We ran r2SCAN ΔSCF on r2SCAN+rVV10 geometries on a surface W atom (bonded to H and 10 W, and to Si of the adsorbate; 0.1 Å above the adsorbate-free surface's top heavy atom; one of 4 alike) beside reacted Si2H6 (split into 2 × SiH3 (on W)) on clean W(110) (coverage 0.88 per nm²) (remark: its lab check passed, but had no case like this; other products may be lower) and found that its core-level W 4f7/2 binding energy (from the Fermi level, calibrated to one measured line) is 31.09 eV, its core-level W 4f7/2 binding-energy shift (relative to the substrate's own line) is -0.30 eV, its initial-state part of the W 4f7/2 shift (relative to the substrate's own line) is -0.28 eV and its final-state (screening) part of the W 4f7/2 shift (relative to the substrate's own line) is -0.02 eV.

When a near-interface Ge vacancy in a pseudomorphic Si0.5Ge0.5/Si(001) heterostructure (0.7 Å into the Si0.5Ge0.5 from interface 1, at a site bonded to 1 Ge + 3 Si, Fermi level at the VBM of Si0.5Ge0.5, against Ge) is calculated with r²SCAN (remark: one site in one model; includes a wider rearrangement of the stack; not checked against measurements), the formation energy (charge -2) is 3.54 eV.

When 1L-Ga2S3 (α-In2Se3 type) (at -1% biaxial strain, relaxed from a polar start, fourfold metal below and sixfold above) is calculated with r2SCAN+rVV10 (remark: not checked against measurements), the valence band maximum relative to the vacuum above (at 0.27 of the way from Γ to M) is -7.089 eV and the conduction band minimum relative to the vacuum above (at M) is -4.949 eV.

When the etch step *HfF4 + *O + HF(g) + H2O(g) → *HfF4-F + *O-H + H2O(g) (HF splitting its H-F bond over HfF4 and O, with H2O as the proton's relay) on amorphous HfO2 with 6.7 F/nm² (at a site where one Hf atom starts bonded to O at 1.96, O at 2.03, O at 2.03, F at 2.16, F at 2.18, F at 2.25, F at 2.43 Å, 1.19 nm² cell) is calculated with ωB97M-V//r2SCAN+rVV10 (remark: not checked against measurements; one patch of a glass that a learned potential made; one site of one small amorphous model; other bonds change too; the product isn't quite the equation's; the surface is metastable, as it has a lower form), the reaction energy (from the separated reactants to the separated products) is -1.35 eV, the reaction energy (from the separated reactants to the adsorbed products, before desorption) is -1.88 eV and the desorption energy of the gaseous product is 0.53 eV.

We ran r2SCAN+rVV10 on one H2 molecule in organosilicate glass (SiCOH) with 25% of its bridges as Si-CH2-Si (Si32C16O48H32 model) (at one cell's lowest site, centred 2.84 Å from the nearest atom of the undisturbed glass, closest contact H to H 2.79 Å, at rest) (remark: the glass is a bond-switching model) and found that its harmonic wavenumber of the guest with the glass held still (highest mode) is 4360 cm-1, its harmonic wavenumber of the guest with the glass held still (2nd highest mode) is 240 cm-1, its harmonic wavenumber of the guest with the glass held still (3rd highest mode) is 220 cm-1, its harmonic wavenumber of the guest with the glass held still (4th highest mode) is 130 cm-1 and its harmonic wavenumber of the guest with the glass held still (5th highest mode) is 120 cm-1.

When a Ga atom (neighbours O at 1.85, 1.86 and 1.90 Å; nearest metal Ga at 2.87 Å; 1.68 Å from the defect) with the most spin in its sphere at an O vacancy (charge +1; the missing O was bonded to 3 Ga; nearest metals Ga at 1.7 Å, Ga at 2.0 Å, Ga at 2.3 Å, Ga at 3.1 Å and Ga at 3.6 Å) in amorphous Ga2O3 (a-Ga2O3) is calculated with r²SCAN (remark: a learned potential made the glass; this form is never the stable one in HSE06), the net s spin on the atom (in its PAW sphere) is 0.100 electrons, the net p spin on the atom (in its PAW sphere) is 0.099 electrons and the net d spin on the atom (in its PAW sphere) is 0.015 electrons.

We ran r2SCAN on r2SCAN+rVV10 geometries on the reaction S-S + HF → S-F + H-S of one molecule with one S-S bond in non-crystalline GeS2 (lowest found in a search over such bonds) (remark: the same calculation in r2SCAN+rVV10 missed its lab check on reaction energies; a learned potential made the glass) and found that its reaction energy (from the free gas and the empty glass, negative if favourable) is 0.99 eV.

We ran r²SCAN on a Ga atom (bonded to 5 O; 3.77 Å from the defect) at interstitial H (charge -1; as H on metal; nearest metals Zn at 1.6 Å, Zn at 1.7 Å, Zn at 2.9 Å, Ga at 3.0 Å and Zn at 3.2 Å) in amorphous Ga-Zn mixed oxide with a molar Ga-to-Zn ratio of 1:2 (remark: such values missed their lab check; a learned potential made the glass; usually not the lowest form at this charge) and found that its quadrupole coupling C_Q of ⁷¹Ga is -13.4 MHz and its field-gradient asymmetry η is 0.27.

We ran PBE0-D3(BJ)/SMD//B3LYP-D4 on the oxidative attack of aqueous peroxyacetic acid on the Ge–Si bond of the Ge(OSiH3)(SiH3)2-SiH3 cluster used to model SiGe below its native oxide (3 further explicit waters, etchant at 1 mol/L, multistep oxidation) (remark: this method missed its lab check) and found that its Gibbs energy of the reactant complex relative to the separated reactants (25 °C) is 18.6 kJ/mol, its Gibbs energy of the first transition state relative to the separated reactants (Si-O forms and H transfer, 25 °C) is 78.4 kJ/mol, its Gibbs energy of the intermediate relative to the separated reactants (with the bond whole, 25 °C) is 66.3 kJ/mol, its Gibbs energy of the second transition state relative to the separated reactants (Ge-O forms, Ge-Si breaks, O-O breaks and H transfer, 25 °C) is 71.9 kJ/mol and its Gibbs energy of the product complex relative to the separated reactants (25 °C) is -401.8 kJ/mol.

We ran rev-vdW-DF2 on CH2CHCH2 on the silicon-terminated IrSi(011) surface, Miller index referred to axes b < a < c (remark: this method missed its lab check) and found that its formation energy (against CH4(g) and H2(g)) is 1.86 eV.

When an In atom (neighbours O at 2.05, 2.06 and 2.11 Å; nearest metal Zn at 3.16 Å; 1.77 Å from the defect) with the most spin in its sphere at an O vacancy (charge +1; the missing O was bonded to 2 In and 2 Zn; nearest metals In at 1.8 Å, In at 2.3 Å, Zn at 2.5 Å, Zn at 2.9 Å and Zn at 2.9 Å) in amorphous In-Zn oxide (In:Zn = 1:3) is calculated with r²SCAN (remark: not checked against measurements; a learned potential made the glass; it may ionize in a larger cell; this method's Ga and In couplings were 30 to 70% too small in two measured radicals; the isotropic part lacks core polarization; this form is never the stable one in HSE06), the isotropic ¹¹⁵In hyperfine coupling is 2509 MHz, the principal ¹¹⁵In hyperfine value (smallest in size) is 2442 MHz, the principal ¹¹⁵In hyperfine value (middle in size) is 2444 MHz and the principal ¹¹⁵In hyperfine value (largest in size) is 2642 MHz.

When the gas-phase dissociative electron attachment e⁻ + GeHMe → GeH⁻ + CH3 is calculated with ωB97M-V//ωB97X-D3(BJ) (remark: not checked against measurements), the thermochemical threshold energy at 0 K is 1.63 eV.

We ran PBE0-D3(BJ) on gaseous ZrMe(NMe2)3 and found that its Zr-C distance (centre to ligand) is 2.263 Å, its Zr-N distance (centre to ligand) is 2.035 Å, its intrinsic atomic orbital charge on the central Zr is 1.37 e and its Bader charge on the central Zr is 2.33 e.

When a surface O atom (bonded to 2 Al; 1.9 Å below the adsorbate-free surface's top heavy atom) beside intact adsorbed InMe3 on amorphous Al2O3 with 7.2 F atoms/nm² (coverage 0.90 per nm²) is calculated with HSE06 ΔSCF on r2SCAN+rVV10 geometries (remark: its lab check passed, but had no case like this; one small patch, and a learned potential made the glass; the surface is metastable, as it has a lower form; at best metastable, as a reacted form is lower; a bond of the surface opens), the core-level O 1s binding energy (from the vacuum level of the adsorbate-free surface, calibrated to one measured line) is 536.15 eV and the core-level O 1s binding-energy shift (relative to the substrate's own line) is -1.57 eV.

When Hf(MeCp)2Me(OMe) adsorbed on Si(100)-(2×1), with one H on each dimer atom (coverage 0.42 per nm², intact) is calculated with rev-vdW-DF2//r2SCAN+rVV10 (remark: not checked against measurements), the adsorption energy (negative if bound) is -0.61 eV.

When the etch step (*O)3SiF + H2O(g) + H2O(g) → (*O)2SiF(OH) + *OH + H2O(g) (H2O breaking the Si-O back bond, with a second H2O as the proton's relay) on α-cristobalite SiO2 cut along the (101) plane and hydroxylated to 4.9 Q³ Si–OH groups per nm² (1.63 nm² cell) is calculated with RPBE//r2SCAN+rVV10 (remark: not checked against measurements), the co-adsorption energy of both molecules before reaction (negative if bound) is -0.43 eV, the reaction energy (from the separated reactants to the separated products) is 1.07 eV, the reaction energy (from the separated reactants to the separated products, at the best site found) is 0.29 eV and the reaction energy (from the separated reactants to the adsorbed products, before desorption) is 0.95 eV.

We ran r2SCAN+rVV10 on the reaction O-H* + MoO2Br2 → O-MoOBr2(OH)* on TiN(111) capped by 1 ML O in the next-layer N positions, with one in three O bearing H (0.93 nm² cell) and found that its H-O distance at the transition state (a bond that the reaction forms) is 1.32 Å, its Mo-O distance at the transition state (a bond that the reaction forms) is 2.71 Å, its O-H distance at the transition state (a bond that the reaction breaks) is 1.09 Å and its lower bound on the transition state's imaginary frequency is 221 cm-1.

We ran r2SCAN-D4//PBE0-D3(BJ) on the gas-phase reaction TaCl4(O2CH) → TaHCl4 + CO2 (remark: not checked against measurements) and found that its activation enthalpy at 298 K (one step) is 131.2 kJ/mol.

When the Sr_Hf–H_i complex in HZO (Pc) (polar orthorhombic phase, Hf and Zr in alternate (001) planes, charge -3, C1 symmetry, atom: the defect's H, with 1 Zr, 1 Hf, 4 O and 1 Sr as neighbours) is calculated with r²SCAN, the single-atom (Einstein) wavenumber (stiffest axis, with all other atoms held) is 1460 cm-1, the single-atom (Einstein) wavenumber (middle axis, with all other atoms held) is 1225 cm-1 and the single-atom (Einstein) wavenumber (softest axis, with all other atoms held) is 1097 cm-1.

When a Zn atom (with a share of the trapped electrons; neighbours O at 1.90, 2.06 and 2.10 Å; nearest metal In at 2.58 Å; 5.87 Å from the defect) at an O vacancy holding one H (charge -1; as H on metal; the missing O was bonded to 1 In, 1 Ga and 1 Zn; nearest metals Ga at 2.1 Å, Zn at 2.3 Å, Zn at 3.1 Å, In at 3.4 Å and Zn at 3.5 Å) in amorphous phase of In-Ga-Zn-O with 1:3:6 cation stoichiometry is calculated with r2SCAN ΔSCF (remark: not checked against measurements; a learned potential made the glass; it may ionize in a larger cell; metals trap two of the electrons, and in HSE06 such forms are almost never as stable as charge +1; without the cell's charged background, about 0.2 eV higher per unit of positive charge), the core-level Zn 2p binding-energy shift (relative to its element's mean in the defect-free film) is -0.14 eV.

When a Cl atom (bonded to Cu of the surface) of reacted HCl (split into Cl (on Cu) and H (on O)) on pristine Cu2O (111) facet (coverage 0.81 per nm²) is calculated with HSE06 ΔSCF on r2SCAN+rVV10 geometries (remark: not checked against measurements; another termination may be more stable; the surface is metastable, as it has a lower form; includes a rearrangement of the slab; other products may be lower), the core-level Cl 2p3/2 binding-energy shift (relative to Cl bonded to H in gaseous HCl) is -4.40 eV.

When the Al_Ga–Vac_Zn complex in IGZO (P2/m) (Ga and Zn ordered in rows, charge -1, spin 1/2, about C1 symmetry, nucleus: O with 1 Ga at 1.90 Å and 1 Zn at 1.99 Å, with the most spin) is calculated with r2SCAN on HSE06 geometries (remark: this charge is never the stable one), the quadrupole coupling eQVzz/h of ¹⁷O is -11.4 MHz and the net spin on the atom (in its Voronoi cell) is 0.742 electrons.

When diffusion of interstitial H in Al1 C1 Ti2 (P63/mmc) (no tunneling, in the fastest direction, within the (001) plane) is calculated with PBEsol + harmonic transition-state theory on rescaled r2SCAN geometries and vibrations (remark: not checked against measurements), the log10 of the diffusivity in m²/s (100 °C) is -11.0, the log10 of the diffusivity in m²/s (400 °C) is -8.9, the log10 of the diffusivity in m²/s (800 °C) is -8.0, the activation energy of diffusion (Arrhenius slope at 400 °C) is 0.33 eV and the log10 of the diffusion prefactor D0 in m²/s (400 °C) is -6.5.

When interstitial Si in zinc-blende ZnSe (F-43m) (in the growth that favours it most, with chemical potentials relative to the elements of 0 eV for Si) is calculated with r2SCAN with HSE06 band edges (remark: a lower state may be missing; not checked against measurements), the formation energy with Fermi level at valence band top (charge +2) is 1.51 eV, the formation energy with Fermi level at valence band top (charge +1) is 2.90 eV, the formation energy with Fermi level at valence band top (charge 0) is 4.34 eV, the formation energy with Fermi level at valence band top (charge -1) is 6.71 eV and the formation energy with Fermi level in mid gap is 3.93 eV.

We ran r²SCAN on molybdenum (Im-3m) (in shear on (123) along [-1-11], other stresses relaxed) and found that its distance between the Mo-Mo neighbours that the load stretches most (at 0% shear strain) is 3.151 Å, its distance between the Mo-Mo neighbours that the load stretches most (at 1.4% shear strain) is 3.169 Å, its distance between the Mo-Mo neighbours that the load stretches most (at 3.5% shear strain) is 3.196 Å, its distance between the Mo-Mo neighbours that the load stretches most (at 7% shear strain) is 3.245 Å, its distance between the Mo-Mo neighbours that the load stretches most (at 10.5% shear strain) is 3.298 Å and its distance between the Mo-Mo neighbours that the load stretches most (at 14% shear strain) is 3.353 Å.

We ran r²SCAN on the inclusion of four hexagonally stacked layers on (111) in Al (Fm-3m) (both faces together) (remark: not checked against measurements) and found that its fault energy is 353 mJ/m² and its fault energy before relaxation is 362 mJ/m².

When Nb_Zr in monoclinic zirconia (P21/c) (in its lowest form at each charge) is calculated with HSE06 (remark: the supercell may bias an open shell's anisotropy; not checked against measurements), the transition level above the valence band top at a hydrostatic volume change of -1.5% (0/-1) is 4.548 eV, the transition level above the valence band top at a hydrostatic volume change of +1.5% (0/-1) is 4.435 eV, the transition level above the valence band top at -2% biaxial strain in the (001) plane (0/-1) is 4.711 eV, the transition level above the valence band top at +2% biaxial strain in the (001) plane (0/-1) is 4.310 eV, the transition level above the valence band top at -1% strain under uniaxial stress along [100] (0/-1) is 4.543 eV and the transition level above the valence band top at +1% strain under uniaxial stress along [100] (0/-1) is 4.425 eV.

We ran harmonic transition-state theory on optB88-vdW//rev-vdW-DF2 on the decomposition of adsorbed cyclo[C(CH3)(SiH2)CHCHCHCH] to adsorbed cyclo[C(CH3)(SiH)CHCHCHCH] and adsorbed H on Si-terminated PtSi(011) (cell axes b < a < c) (remark: the same calculation in rev-vdW-DF2 missed its lab check on barriers; the saddle has no imaginary mode on a rigid slab) and found that its log10 of the forward rate constant in s⁻¹ (200 °C) is 4.9, its log10 of the forward rate constant in s⁻¹ (300 °C) is 6.2, its log10 of the forward rate constant in s⁻¹ (400 °C) is 7.2 and its log10 of the backward rate constant in s⁻¹ (300 °C, per site at unit coverages) is 5.4.

When Fe_i in beta-silicon nitride (charge 0, spin 1, about S6 symmetry, nucleus: Si with 4 N at 1.73 to 1.74 Å, 5.76 Å from the atom with the most spin, mean of 6 alike) is calculated with r2SCAN on HSE06 geometries, the net spin on the atom (in its Voronoi cell) is -0.001 electrons.

When tetragonal (P42/nmc) HfO2 with Gd on 3.12% of the cation sites and Ta on 3.12% of the cation sites (stress-free, one quasi-random Hf30GdTaO64 cell) is calculated with HSE06 (remark: not checked against measurements; the tetragonal cell is distorted, and is tetragonal only on average), the shortest edge of the pseudocubic cell is 5.080 Å, the middle edge of the pseudocubic cell is 5.081 Å and the longest edge of the pseudocubic cell is 5.198 Å.

We ran HSE06 on Ta_Y in YAG (YAG) and found that its distance from the Ta atom to its nearest neighbour, O (charge +2) is 2.08 Å, its displacement of the Ta atom from the lattice site (charge +2) is 0.01 Å, its distance from the Ta atom to its nearest neighbour, O (charge +1) is 2.16 Å, its displacement of the Ta atom from the lattice site (charge +1) is 0.00 Å, its distance from the Ta atom to its nearest neighbour, O (charge 0) is 2.26 Å and its displacement of the Ta atom from the lattice site (charge 0) is 0.00 Å.

When Si vacancy in CaSi (Cmcm) is calculated with PBEsol + dilute-defect thermodynamics (remark: the same calculation in r2SCAN missed its lab check on diffusion in compounds), the effective (Arrhenius) formation energy at 300 °C (stoichiometric crystal) is 1.58 eV, the effective (Arrhenius) formation energy at 300 °C (0.2 at.% excess Ca) is 0.00 eV and the effective (Arrhenius) formation energy at 300 °C (0.2 at.% excess Si) is 2.55 eV.